amorphous In-Ga oxide (In:Ga = 1:2), O atom (bonded to 1 In and 2 Ga; 2.62 Å from the defect) at an O vacancy (charge 0; the missing O was bonded to 1 In and 2 Ga; nearest metals Ga at 1.6 Å, Ga at 1.7 Å, In at 2.2 Å, In at 3.3 Å and Ga at 3.5 Å) by r2SCAN meta-GGA (remark: not checked against measurements; a learned potential made the glass; with the core hole its sign may differ) → O 1s BE shift (initial state only) vs. mean O BE of the defect-free film -0.20 eV, initial-state contribution to the O 1s binding energy shift, referenced to the same atom with no defect present 0.01 eV
a-In–Ga–Zn–O with cation ratio In:Ga:Zn = 2:2:1, O atom (bonded to 2 In and 1 Ga; 2.97 Å from the defect) at interstitial H (charge -1; as H on metal; nearest metals In at 1.7 Å, Ga at 2.5 Å, Ga at 2.6 Å, Ga at 3.3 Å and Ga at 3.3 Å) by HSE06 on r2SCAN geometries (remark: such values missed their lab check; a learned potential made the glass; the structure isn't a minimum in HSE06; usually not the lowest form at this charge) → electric quadrupole coupling constant C_Q of the O-17 nucleus 5.13 MHz